DFT results

According to LDA, monoclinic AlGa4In3As8 (Pm) ((010) biaxial strain, ε_∥ = +2%, ε_⊥ = 0) has an elastic strain energy of 9.406 meV per atom and a mean in-plane stress (negative in compression) of 2.976 GPa.
At the GGA-PBEsol level, cubic VKCl6 (F-43m) (uniaxial strain ∥ [111]: -1%) shows an elastic strain energy of 0.139 meV per atom and a stress along the uniaxial loading direction (positive for tension) of -0.123 GPa.
According to GGA-PBEsol, monoclinic Sn3Pd8 (C2/m) (uniaxial strain ∥ [100]: +1.5%) has an elastic strain energy of 0.785 meV per atom and a stress along the uniaxial loading direction (positive for tension) of 1.199 GPa.
According to CHGNet 0.3.0 (machine-learned potential), GeSi5 (P-3m1) (+1% uniaxial strain along [0001]) has an elastic strain energy of 0.596 meV per atom and a stress along the uniaxial loading direction (positive for tension) of 0.857 GPa.
At the PET-OMAD-S+D3(BJ) (machine-learned potential) level, trigonal ZnCdS2 (P3m1) ((0001) biaxial strain, ε = -1%) shows an elastic strain energy of 1.502 meV per atom and a mean in-plane stress (negative in compression) of -1.156 GPa.
At the GFN1-xTB (tight binding) level, orthorhombic Co3NiSi8 (Cmmm) ((001) biaxial strain, ε = -2.4%) shows an elastic strain energy of 10.78 meV per atom and a mean in-plane stress (negative in compression) of -5.881 GPa.
According to r²SCAN, Cs3MoO3H3 (R3) (+1% uniaxial strain along [1-100]) has an elastic strain energy of 0.144 meV per atom and a stress along the uniaxial loading direction (positive for tension) of 0.301 GPa.
According to SevenNet-l3i5 (machine-learned potential), MgBi2O6 (P42/mnm) (+3% uniaxial strain along [110]) has an elastic strain energy of 7.145 meV per atom and a stress along the uniaxial loading direction (positive for tension) of 5.529 GPa.
At the GGA-PBEsol level, trigonal GaIn3PAs3 (P3m1) ((0001) biaxial strain, ε = +1.5%) shows an elastic strain energy of 4.489 meV per atom and a mean in-plane stress (negative in compression) of 1.834 GPa.
At the PET-MAD-S 1.6 (machine-learned potential) level, orthorhombic ZrPbO3 (Amm2) ([100]–[010] shear strain: +4.5%) shows an elastic strain energy of 6.623 meV per atom and a shearing stress of 3.209 GPa.
At the SevenNet-l3i5 (machine-learned potential) level, Pu4SeS3 (Pm-3m) (+2.4% biaxial strain in the (001) plane, other dimensions held) shows an elastic strain energy of 14.07 meV per atom and a mean in-plane stress (negative in compression) of 3.952 GPa.
According to MACE-MPA-0 (machine-learned potential), CrGeAl2 (I4/mmm) (+5.4% shear strain between [100] and [001]) has an elastic strain energy of 9.239 meV per atom and a shearing stress of 3.878 GPa.